First-principles data

PBE run on Al2CO (11-20) (P-6m2, hexagonal), 3.4 Å film finished: ionization energy = 5.47 eV
PBEsol run on Hf2SnO6, sheet finished: ionization energy = 8.07 eV
LDA run on NaAsF6, (001) film, about 8 Å thick (on the ordered crystal's own axes) finished: ionization energy = 10.18 eV
PBE+D3 run on BiSb3Se2Te4 (Cm, monoclinic), freestanding sheet, 2 layers finished: ionization energy = 4.77 eV
PBEsol run on InScLi2O4 (100) (I-4m2, tetragonal), 4.2 Å film finished: ionization energy = 5.38 eV
PBE0@PBE run on SnSiO4 (010) (Cmmm, orthorhombic), 6.4 Å film finished: ionization energy = 9.22 eV
LAK run on BiInBr6, freestanding sheet finished: ionization energy = 7.45 eV
r2SCAN+D3(BJ) run on GeS2 (P4_2/nmc, tetragonal), freestanding sheet, 3 layers finished: ionization energy = 5.92 eV
PBE run on ZnMgO2 (11-20) (R-3m, rhombohedral), 6.0 Å film finished: ionization energy = 4.92 eV
LDA run on CaGa2Sb2 (R-3m), (11-20) surface, 4.4 Å film finished: ionization energy = 4.44 eV
PBEsol run on Ge2SiN4 (010) (P2_1/m, monoclinic), 7.6 Å film finished: ionization energy = 5.94 eV
rev-vdW-DF2 run on 4H-SiC (10-10), 8.0 Å film, hydrogen-capped finished: ionization energy = 5.24 eV